When rock salt Zn0.67Mg0.33O with S on 4.17% of the anion sites (zero stress, one Zn₃₂Mg₁₆O₄₆S₂ special quasirandom structure (SQS)) is calculated with r²SCAN+rVV10, the effective coordination number of Zn is 5.8, the mean bond length of Zn is 2.139 Å, the effective coordination number of Mg is 6.0, the mean bond length of Mg is 2.111 Å, the effective coordination number of O is 5.9 and the mean bond length of O is 2.124 Å. We ran r²SCAN+rVV10 on the reaction 1/2 F2(g) → F(surface) on initially unpassivated ruthenium (101̄0) surface with fluorine adsorbed to an areal density of 26.2 atoms/nm² (0.92 nm² supercell) (remark: this method missed its lab check; a rebuilt layer, which a real surface needn't reach; its electronic state is in doubt; r2SCAN+rVV10's magnetism here may be an artefact) and found that its mean reaction energy (from zero up to this coverage) is -2.70 eV and its mean reaction energy (from 17.4 per nm² up to this coverage) is -2.09 eV. When a Sr_Mo center in 2H-molybdenum(IV) telluride in P6₃/mmc is calculated with r²SCAN+rVV10, the Bader charge of the Sr atom (defect charge -2) is 1.23 e. We ran r2SCAN on an O atom (bonded to 2 Ga and 1 Zn; 3.17 Å from the defect) at an O vacancy holding one H (charge +1; as H on metal; the missing O was bonded to 1 In, 2 Ga and 1 Zn; nearest metals Ga at 2.0 Å, Zn at 2.1 Å, In at 2.3 Å, Ga at 2.4 Å and Ga at 3.4 Å) in amorphous In-Ga-Zn-O (In:Ga:Zn = 2:3:1) (remark: such values missed their lab check; a learned potential made the glass; includes a lasting rearrangement of the glass) and found that its quadrupole coupling C_Q of ¹⁷O is 5.28 MHz and its field-gradient asymmetry η is 0.44. We ran r²SCAN-D4//ωB97X-D3(BJ) on an intermediate formed when Ti(CH₃)₂Br₂ undergoes gas-phase ligand exchange with Al(CH₃)₃ to yield Ti(CH₃)₃Br and Al(CH₃)₂Br (singlet state, old and new bonds both present) (remark: not checked against measurements) and found that its enthalpy at 298 K relative to the separated reactants is -23.9 kJ/mol. We ran binary-encounter-Bethe (BEB) theory on G0W0 levels//ωB97X-D3(BJ) on gaseous AlCl(NMe2) (name: chloro(dimethylamido)aluminium) (remark: this method missed its lab check) and found that its peak total electron-impact ionization cross section is 15.2 Å². When the surface step H₂O* + Cl* → HCl* + OH* on the (100) face of rhodium is calculated with harmonic transition-state theory on optB88-vdW//rev-vdW-DF2 (remark: the same calculation in rev-vdW-DF2 missed its lab check on barriers; only an estimate, as no saddle converged; a reactant or product has no intact minimum), the log10 of the forward rate constant in s⁻¹ (200 °C, per site at unit coverages) is -3.4, the log10 of the forward rate constant in s⁻¹ (300 °C, per site at unit coverages) is -0.5 and the log10 of the forward rate constant in s⁻¹ (400 °C, per site at unit coverages) is 1.5. We ran DD-r²SCAN on the Zr_Ga–V_Ga pair in monoclinic gallia (4-fold O-coordinated Ga site (mean distance 1.84 Å) and 4-fold O-coordinated Ga site (mean distance 1.84 Å), total magnetic moment 1 μB for q = +1 and 2 μB for q = 0, metastable configuration for q = +1) (remark: it has rearranged away from the named sites; one charge is never the lowest (negative U); may be a broken-symmetry spin state; its two charges lie on unlike sites) and found that its mass-weighted displacement ΔQ between the charge states (+1/0) is 2.93 amu^½ Å and its largest displacement of an atom between the charge states (+1/0) is 0.21 Å. We ran HSE06 on r²SCAN geometries on a Zn atom (bonded to 3 O; to 4 O without the defect; 2.57 Å from the defect) at an O vacancy with one H 4.3 Å away (charge -1; as H on metal; the missing O was bonded to 2 In and 2 Zn; the metals nearest to the vacant site are In at 1.7 Å, Zn at 1.9 Å, Zn at 2.0 Å, Zn at 2.6 Å and Zn at 3.3 Å) in amorphous In-Ga-Zn-O (In:Ga:Zn = 1:1:2) (remark: such values missed their lab check; a learned potential made the glass; it may ionize in a larger cell; metals trap two of the electrons, and in HSE06 such forms are almost never as stable as charge +1; includes a lasting rearrangement of the glass) and found that its quadrupole coupling C_Q of ⁶⁷Zn is 56.5 MHz. When dissolved Rh in HfN in Fm-3m (rich limits set by the pure elements or spontaneous vacancies, ignoring other compounds) is calculated with r2SCAN (remark: not checked against measurements), the equilibrium activation energy of diffusion as an interstitial, from its most stable site (Hf-rich) is 6.27 eV and the equilibrium activation energy of diffusion as an interstitial, from its most stable site (N-rich) is 6.95 eV. When CH3NCH2 adsorbed on Si-terminated Mo3Si(110) precovered with 14.8 Si per nm² (1.35 nm² cell) is calculated with rev-vdW-DF2 (remark: the surface itself rearranges; the layer has a lower arrangement that the search missed), the net Bader charge on the adsorbate is -1.23 e, the work function change on adsorption is -0.42 eV and the highest harmonic wavenumber of the adsorbate is 3004 cm-1. We ran HSE06 on Sc,W-codoped polar orthorhombic ZrO₂ (Pca2₁) with 6.25% Sc and 3.12% W on the cation sites (mechanically free, single Zr₂₉Sc₂WO₆₄ SQS, monodomain, long axis as 1, polarization as 3, sign of P taken from the fluorite reference) (remark: not checked against measurements) and found that its piezoelectric constant d33 is -2.1 pm/V, its piezoelectric constant d31 is -7.2 pm/V, its piezoelectric constant d32 is -2.5 pm/V, its piezoelectric constant d15 is -5.5 pm/V, its piezoelectric constant d24 is 6.7 pm/V and its piezoelectric constant d33,f of a clamped film (along c) is -4.37 pm/V. When rhodium interstitial in amorphous As₂Se₃ (charge state +2, averaged over the lowest-energy site in each cell) is calculated with r2SCAN (remark: a learned potential made the glass; the guest binds to a flaw of the glass in some cells; charge or spin leaves the guest in some cells), the Bader charge of Rh is 0.17 e and the net spin moment is 1 μB. When an O atom (bonded to 2 In and 2 Zn at 1.96 to 2.28 Å) in amorphous In-Zn-O with In:Zn = 1:3 (quenched structure 7, no defects) is calculated with r²SCAN with semicore states (remark: such values missed their lab check; a learned potential made the glass), the quadrupole coupling C_Q of ¹⁷O is 2.98 MHz. We ran RPBE on r²SCAN+rVV10 geometries on a short-circuited W(110)/ZrO₂(001)/W(110) capacitor with a polar Pca2_1 film (8 cation planes thick, bcc W strained to fit the film, abrupt single-domain model, polarization counted from cubic fluorite, with 1/2 O removed and 1/2 F added for each outermost cation at its top interface, polarized away from the top interface) (remark: not checked against measurements) and found that its out-of-plane electric field in the film (negative if it opposes the polarization) is 2.8 MV/cm. We ran r2SCAN on an O atom (of a hydroxyl; neighbours Ga at 1.90 Å (which has 4 O), Ga at 2.04 Å (5 O); H at 0.982 Å; 0.98 Å from the defect) at interstitial H (charge +1; as a hydroxyl; nearest metals Ga at 2.3 Å, Ga at 2.4 Å, Ga at 2.6 Å, Zn at 2.6 Å and Ga at 3.1 Å) in amorphous Ga-Zn-O with Ga:Zn = 5:1 (remark: such values missed their lab check; a learned potential made the glass) and found that its quadrupole coupling C_Q of ¹⁷O is 6.01 MHz and its field-gradient asymmetry η is 0.73.